First-principles data

hybrid DFT (HSE06) predicts that monoclinic Fe<sub>2</sub>CoMn<sub>3</sub> in P2/m ((010) in-plane biaxial strain of -1%) has a calculated band gap of 0.00 eV.

hybrid DFT (HSE06) predicts that Lu2OS2 in P21/c has a calculated band gap of 3.81 eV.

r2SCAN+SOC predicts that A15 Nb3Sn in Pm-3n (-3% biaxial strain in the (110) plane, other dimensions held) has a calculated band gap of 0.00 eV. In the lab, unstrained Nb3Sn (A15, Pm-3n) shows a band gap of 0 eV (a metal, no gap).

LC-ωPBE gives orthorhombic Cs<sub>2</sub>PtSb<sub>2</sub> in Cmcm a calculated band gap of 5.32 eV.